First-principles data

Se-substituted In2O3 (Ia-3, 4.17% of the O sublattice, dopant concentration 1.9×10²¹ cm⁻³), regularly spaced neutral dopants, constrained to the pristine r2SCAN cell, no SO coupling by LAK on r²SCAN geometries (remark: not checked against measurements) -> ratio of free-carrier concentration in the host bands to dopant concentration 0.00
α-Ga2O3 (R-3c) with Mo on 3.12% of the Ga sites (1.3×10²¹ cm⁻³), periodic array of neutral dopants, at the undoped r2SCAN lattice, no spin-orbit coupling by LAK on r²SCAN geometries (remark: not checked against measurements; one dopant per cell can't show mixed charge states) -> ratio of free-carrier concentration in the host bands to dopant concentration 0.00